Computed values

amorphous HfO2 surface with 6.7 F atoms per nm², reaction F* + Hf(NEtMe)4 → NEtMe* + HfF(NEtMe)3 (Hf(NEtMe)4 = tetrakis(ethylmethylamido)hafnium), 1.19 nm² supercell, gas pressure 10 Pa; transition-state theory on optB88-vdW//r2SCAN+rVV10 (remark: r2SCAN+rVV10 missed its lab check on sticking probabilities; a higher saddle may lie on the way; crowded by its periodic images; one patch of a glass that a learned potential made; the product can fall back, so it assumes a further step that takes 1 s; the slab has a lower form); log₁₀ of the net reaction rate per surface site (s⁻¹) at 150 °C, side reactions ignored -3.9; log₁₀ of the net reaction rate per surface site (s⁻¹) at 250 °C, side reactions ignored 0.4; log₁₀ of the net reaction rate per surface site (s⁻¹) at 350 °C, side reactions ignored 3.6; log₁₀ of the net reaction rate per surface site (s⁻¹) at 450 °C, side reactions ignored 3.9